First-principles data

Q: What does DFT-PBE give for wurtzite CdTe?
A: The lattice constant a is 4.658 Å, the lattice constant c is 7.640 Å, the density is 5.552 g/cm³, the mean distance to the nearest neighbour is 2.855 Å and the shortest distance between two atoms is 2.855 Å.
When it is measured, a = 4.57, c = 7.47 Å (hexagonal) and the density is 5.9 g/cm³ (wurtzite, 300 K).